DFT results

CdGa4O8Zn (space group F-43m) was studied in DFT-PBE, where its theoretical smallest direct gap equals 2.118 eV. Within HSE06@PBE, La2O3 (space group Ia-3) (at the lattice parameters of Y2O3) is found to have a theoretical smallest direct gap of 5.089 eV. In the lab, La2O3 (C-form, Ia-3) shows an optical gap of 5.6 eV (film, onset of strong absorption, UV absorption edge). LiBiPb2O6 (space group R3) (-1.5% biaxial strain in the (0001) plane) was studied in HSE06@PBE, where its theoretical smallest direct gap equals 2.093 eV. Al2AsSb (space group R3m) (biaxial ε∥ = -0.75%, (0001) plane) was studied in HSE06@PBE, where its theoretical smallest direct gap equals 1.003 eV. Within WC, Al5AsP4 (space group Cm) is found to have a theoretical smallest direct gap of 1.683 eV. SSeZn2 (space group Cm) (biaxial ε∥ = +0.5%, (100) plane) was studied in HSE06@PBE, where its theoretical smallest direct gap equals 2.747 eV. BiHf2KO6 (space group Pmm2) (at 7.5 gigapascals) was studied in HSE06@PBE, where its theoretical smallest direct gap equals 5.240 eV. Within PBE+D3(BJ), Mo3S6Se2W (space group P3m1) is found to have a theoretical smallest direct gap of 0.987 eV.